First-principles data

* P-doped silica glass (PSG, atomic P/Si = 1/8, Si₃₂P₄O₇₄ supercell), reaction P=O + H2O → P(OH)-OH of one molecule with one P=O bond, at one 1.45 Å bond picked for a low transition state and for a low product, with the attacked P bonded to 4 O, and the double bond's O to 1 P, with the molecule beside it, before it reacts: r²SCAN+rVV10 (remark: the glass is a bond-switching model) Bader charge of the attacked P 3.76 e, Bader charge of the double bond's O -1.45 e, Bader charge of the molecule's O -1.30 e, Bader charge of the transferred H 0.62 e
* borophosphosilicate glass (Si₂₈B₆P₄O₇₅, B:P:Si = 3:2:14), reaction P=O + HF → P(F)-OH of one molecule with one P=O bond, at one 1.45 Å bond picked as typical, with the attacked P bonded to O at 1.45, O at 1.57, O at 1.57 and O at 1.58 Å, and the double bond's O to P at 1.45 Å, the 2nd of 2 such, before the molecule comes: r²SCAN+rVV10 (remark: the glass is a bond-switching model) Bader charge of the attacked P 3.75 e, Bader charge of the double bond's O -1.46 e